Calculated properties

[r2SCAN+rVV10] CaGa (0 1 0) surface in Cmcm: workfunction = 2.79 eV
[hybrid DFT (HSE06)] CeZr7O16 in P-4m2: calculated VBM–CBM gap = 4.01 eV
[DFT (r2SCAN)] Ag2CdSiSe2S2 in C2: theoretical density = 5.04 g/cm3, formation energy with respect to competing phases = 33 meV atom⁻¹, cohesive energy = 3.30 eV atom⁻¹
[DFT (r2SCAN)] Sc2InS in P63/mmc, (10-10) surface: workfunction = 3.38 eV
[r2SCAN+rVV10] wurtzstannite Cu2ZnSiSe4: shear modulus of elasticity = 31 GPa, E = 82 GPa
[DFT (r2SCAN)] V3TcB4 in Pmm2: volume per atom = 9.2 Å^3/atom
[r2SCAN+rVV10] Ag2SnTeSe2 in Cmc21: volume per atom = 29.2 Å^3/atom
[time-dependent r2SCAN] CoRhS4 in P2_1/c: energy of the dominant peak in the electron energy-loss spectrum from time-dependent DFT = 24.0 eV